orthorhombic yttrium orthoferrite by r²SCAN+U and HSE06 => wavenumber of the highest-lying longitudinal polar phonon 673 cm-1
orthorhombic Tl2Au4S3 (#59) by r2SCAN => wavenumber of the highest-lying longitudinal polar phonon 364 cm-1
hexagonal SrBi2O(BO3)2 (#176) by r²SCAN and r²SCAN+rVV10 => wavenumber of the highest-lying longitudinal polar phonon 1376 cm-1
tetragonal BaNd2ZnS5 (#140) by r2SCAN => wavenumber of the highest-lying longitudinal polar phonon 399 cm-1
cubic VIrSn (#216) by r2SCAN => wavenumber of the highest-lying longitudinal polar phonon 249 cm-1
CuMg30AlO32 (P4/mmm) by r2SCAN => wavenumber of the highest-lying longitudinal polar phonon 741 cm-1
monoclinic YTiSi2O7 (#5) by r²SCAN+U and HSE06 => wavenumber of the highest-lying longitudinal polar phonon 1107 cm-1
orthorhombic K2SnO3 (potassium stannate) (#62) by r2SCAN => wavenumber of the highest-lying longitudinal polar phonon 713 cm-1
rhombohedral CaLaAsTe (#160) by r²SCAN and r²SCAN+rVV10 => wavenumber of the highest-lying longitudinal polar phonon 234 cm-1
rhombohedral Sr2BN2Br (#166) by r2SCAN => wavenumber of the highest-lying longitudinal polar phonon 1806 cm-1
monoclinic HfTiS4 (#12) by r²SCAN and r²SCAN+rVV10 => wavenumber of the highest-lying longitudinal polar phonon 363 cm-1
monoclinic silicon pyrophosphate by r2SCAN => wavenumber of the highest-lying longitudinal polar phonon 1318 cm-1